DFT results

| Crystal | Case | Functional | Remark | Barrier height referenced to the adsorbed state [eV] | TS energy vs. separated reactants [eV] | Reverse barrier from an intermediate [eV] | Maximum uphill energy along the full pathway through desorption, from any state to any later one [eV] |
|---|---|---|---|---|---|---|---|
| OH-terminated α-cristobalite SiO2(101), 4.9 single SiOH/nm² | reaction O-WCl4* + H2O + H2O → O-WCl3(OH)* + HCl + H2O (co-reactant's ligand exchange; following O-H* + WCl5 → O-WCl4* + HCl; the grafted W is bonded to one O and one OH of the surface), 1.63 nm² cell | r²SCAN+rVV10 | this method missed its lab check on barriers; a higher saddle may lie on the way; a lower path may exist; the saddle may be that of another motion | 1.36 | -0.77 | 0.93 | 2.27 |